{"compound": "monoclinic KOsCl6", "space_group": "C2/m, No. 12", "method": "r2SCAN+rVV10", "net magnetic moment μ [μ_B/atom]": 0.00}
{"compound": "tetragonal V3N", "space_group": "I-42m, No. 121", "method": "r2SCAN meta-GGA", "net magnetic moment μ [μ_B/atom]": 0.00}